| Compound | System | Theory | Remark | Result |
|---|---|---|---|---|
| bixbyite Y2O3 | pair made of the H interstitial and Si replacing Y, charge +1, spin 1/2, on the Y site with 6 O at a mean 2.28 Å, about C1 symmetry, nucleus: O with 3 Y at 2.20 Å, 2.9 Å from the atom with the most spin | r2SCAN on HSE06 geometries | this charge is never the stable one | ¹⁷O quadrupole coupling constant 0.74 MHz; site spin magnetisation (Voronoi-cell integration) 0.034 electrons |
| Ga-site vacancy close to the Al2O3/In0.5Ga0.5As(110) interface | interface 2 (lower In0.5Ga0.5As (110) vs Al2O3), 9.1 Å into In0.5Ga0.5As, site with 4 As bonds | HSE06 | one site in one model; this method missed its lab check | a_iso (75As, atom with the most spin, q = -1) 142.5 MHz |
| V_O in low-density a-InGaZnO4 (4.75 g/cm³) | 31 potential electron traps sampled, Fermi level at the conduction band bottom | HSE06 | a learned potential made the glass; not checked against measurements | proportion of sites with a stable charge of 0 81 %; proportion of sites with a stable charge of +2 19 % |
| Si substituting for Co at the coincidence interface of Si-terminated CoSi2(111) with Ta-terminated WC-type TaN(0001) | one antisite atom per 0.86 nm², matched at 7:12 surface cells, rotated by 10.9°, TaN strained by -2.2% and -2.2% | r2SCAN | not checked against measurements; an idealized interface, with no sites tried inside the TaN; the conductor would break within itself first | free-surface segregation energy from a substitutional site in bulk CoSi2 (negative if bound) (antisite atom on the TaN fracture surface) -0.95 eV |
| single Ta_N substitution 0.8 Å below the N-terminated (10-11) surface of ε-TaN | Ta shifts off the site during geometry optimization | r2SCAN+rVV10 on rescaled rev-vdW-DF2 geometries | the same calculation in rev-vdW-DF2 missed its lab check on pure metals; reference state: metastable, as a structure with a displaced host atom lies over 1 eV lower | energy of segregation from the corresponding site 4.8 Å deep to this site (negative if favorable) -7.47 eV |
| gaseous OH | name: hydroxyl radical | binary-encounter-Bethe (BEB) theory on G0W0 levels//ωB97X-D3(BJ) | not checked against measurements | Maxwellian electron-impact ionization rate coefficient at T_e = 2 eV 1e-17 m³/s; Maxwellian electron-impact ionization rate coefficient at T_e = 3 eV 1.4e-16 m³/s; Maxwellian electron-impact ionization rate coefficient at T_e = 5 eV 1.4e-15 m³/s; Maxwellian electron-impact ionization rate coefficient at T_e = 10 eV 9.8e-15 m³/s |
| aqueous GeH(SiH3)2-OH + HCl reaction (Ge–O cleavage, SiGe cluster model) | with 3 extra water molecules treated explicitly, 1 mol L⁻¹ preassembled etchant, via an associative pathway | r2SCAN-D4/SMD//B3LYP-D4 | this method missed its lab check | free energy of the pre-reaction complex with respect to the isolated reactants at 25 °C 11.8 kJ/mol; ΔG‡(TS1) relative to separated reactants (Ge–Cl formation + 2 H transfers, 25 °C) 17.6 kJ/mol; G(adduct intermediate) − G(separated reactants) at 25 °C -4.1 kJ/mol; G_rel of the product complex (25 °C, reference: infinitely separated reactants) -4.6 kJ/mol |
| zinc-blende GaAs | He interstitial, at the energy minimum of the migration path | r2SCAN | this method missed its lab check | V_rel (q = 0) 4.4 Å^3 |
| (0001)-oriented wurtzite Ga0.67Sc0.33N between short-circuited tantalum-terminated TaC(111) electrodes | ferroelectric: 8 cation layers, single domain, ordering: zigzag minority-cation chains, electrodes: rock-salt TaC strained to the ferroelectric, interfaces: abrupt | r2SCAN+rVV10 | the same calculation in HSE06 missed its lab check | Φ_n (P pointing away from the interface) 1.18 eV; conduction-band offset from the electrode Fermi level (P toward the interface) 0.37 eV; Schottky barrier for holes Φ_Bp (P away from the contact) 2.28 eV; Schottky barrier for holes Φ_Bp (P toward the contact) 3.08 eV |
| wurtzite AlN | pair made of a vacant N site and Ga replacing Al, spin state with total moment 0 μB for defect charge +1 and 1 μB for defect charge 0 | HSE06 + one-dimensional multiphonon theory | from an extrapolated curve; other routes probably dominate; such values missed their lab check badly, and real capture can be far faster | direct NMP electron capture cross section, 300 K, charge state +1 3.5e-16 cm²; direct NMP electron capture cross section, 150 K, charge state +1 4.1e-16 cm²; direct NMP electron capture cross section, 450 K, charge state +1 4e-16 cm²; direct multiphonon rate coefficient for electron capture at room temperature into the defect with initial charge q = +1 7.5e-09 cm³/s; local Arrhenius activation energy of the electron-capture cross-section σ_n at about 300 K, trap charge +1 before capture 0.00 eV |
| α-cristobalite SiO2 (101) with silanol number α_OH = 4.9 nm⁻² (single silanols) | O atom (in CH3O3Zn; bonded to C, O and Zn) of the adsorbed product of the step O-ZnMe* + O3 → O-Zn(OOOMe)* (earlier: ZnMe2 binds at O-H and loses Me as CH4), coverage = 0.61/nm2 | r2SCAN ΔSCF on r2SCAN+rVV10 geometries | its lab check passed, but had no case like this; the product may have lower forms | initial-state component of the O 1s binding energy shift with respect to the substrate line 2.26 eV |
| O/H-Ge(111) (one H atop every surface Ge, 2.4 O per nm²) | removal of one surface atom as GeO(g), 1.25 nm² slab cell | HSE06//r2SCAN+rVV10 | not checked against measurements; an upper bound | energy required for removal at the least strongly held site found, any ligands being taken from the surface 4.30 eV |
| Ni 2-atom cluster supported on TiN(111) with a complete F layer occupying the next layer of N sites | lowest-energy structure lying parallel to the surface | r2SCAN+rVV10 | the flat form may be barely stable, or a saddle; an idealized termination | shortest Ni-Ni internuclear distance in the cluster 2.20 Å; min. distance to a surface fluorine atom 2.04 Å; Σq_Bader over the cluster atoms 0.50 e; cluster net spin magnetic moment from Hirshfeld analysis 2.4 μB; cluster/support interaction energy with the isolated cluster kept at its adsorbed geometry (positive for attraction) 0.70 eV |
| the reaction CH3CH2I* → CH3CHI* + H* on Ru(0001) precovered with 9.8 O per nm² | 1.02 nm² cell | r2SCAN+rVV10//rev-vdW-DF2 | the same calculation in rev-vdW-DF2 missed its lab check on clean surfaces' barriers; the layer rearranges into a higher form than its reference, and a lower one may exist | activation barrier relative to the adsorbed reactant 1.29 eV; activation barrier for the back reaction starting from separately adsorbed products 0.92 eV |
| a-SiOC with 9% C and no H, with a single Rh interstitial | charge: 0, configurational average over supercells | r2SCAN+rVV10 on r2SCAN geometries | not checked against measurements; the glass is a bond-switching model | barrier to diffuse 10 Å from its lowest-energy site 2.29 eV |
| monoclinic ZrO2 | Te replacing O, charge -1, spin 1/2, on the O site with 3 Zr at a mean 2.09 Å, about C1 symmetry, nucleus: O with 4 Zr at 2.14 to 2.28 Å, 2.25 Å from the atom with the most spin | HSE06 | - | isotropic hyperfine interaction with the oxygen-17 nucleus 2.16 MHz; ¹⁷O dipolar hyperfine coupling T (A∥ = a_iso + 2T) -2.29 MHz; ¹⁷O quadrupole coupling constant -0.87 MHz; asymmetry parameter η 0.84; site spin magnetisation (Voronoi-cell integration) 0.027 electrons; PAW-sphere p spin population of the atom 0.002 electrons |